{"compound": "NH2NH(ads) → NH2(ads) + NH(ads) on Ni(111)", "method": "optB88-vdW//rev-vdW-DF2", "remark": "the same calculation in rev-vdW-DF2 missed its lab check", "forward activation barrier from the adsorbed reactant [eV]": 0.61}
{"compound": "dissociation of adsorbed CHCHCHCHC into adsorbed CHCHC and C2H2 on Si/Ti-terminated C54-TiSi2(131) (axis setting a < b < c)", "method": "rev-vdW-DF2", "remark": "this method missed its lab check; the barrier may be too low, as DFT didn't follow the whole path", "forward activation barrier from the adsorbed reactant [eV]": 1.23}
{"compound": "the reaction Ru(CH3CH(CH2)CH3)F4* → Ru(CH3C(CH2)CH3)F4* + H* on Al/Ru-terminated RuAl(110)", "method": "r2SCAN+rVV10//rev-vdW-DF2", "remark": "the same calculation in rev-vdW-DF2 missed its lab check; the slab's lower magnetic state isn't used", "forward activation barrier from the adsorbed reactant [eV]": 0.85}
{"compound": "dissociation of adsorbed CH3N(CH3)CH2CHNCH3 into CH3N(CH3)CH2CHNCH2* and H* on Al-terminated NiAl(100)", "method": "r2SCAN+rVV10//rev-vdW-DF2", "remark": "the same calculation in rev-vdW-DF2 missed its lab check", "forward activation barrier from the adsorbed reactant [eV]": 0.71, "energy of the activated complex relative to the reactant in the gas phase [eV]": -3.03}